Within RPBE on r2SCAN+rVV10 geometries, a wurtzite-type Al0.67Sc0.33N(0001) capacitor with Ti-terminated TiN(111) electrodes at zero bias (8 cation planes thick, ordered alloy with zigzag chains of the rarer cation, rock-salt TiN strained to fit the film, single domain, with Si in place of all the outermost cations at its top interface, polarized toward the top interface) (remark: not checked against measurements; the electrode is strained by up to 5.6%) is found to have a Φn(top interface) − Φn(stoichiometric top interface) of 0.09 eV. The band of the Si-O stretch of OH bonded to Si (mixed with the bend of OH bonded to two Zn; one mode per cell) at the reacting site after the step O-SiH2(NEt2)* + H2O → O-SiH2(OH)* + HNEt2 (earlier: SiH2(NEt2)2 binds at O-H and loses NEt2 as HNEt2) on amorphous InGaZnO4 with 6.9 OH per nm² (1.2 nm² cell) was studied in rev-vdW-DF2 (remark: not checked against measurements; one small patch, and a learned potential made the glass; the product may have lower forms), where its IR intensity per cell with the field normal to the surface equals 9.0 km/mol.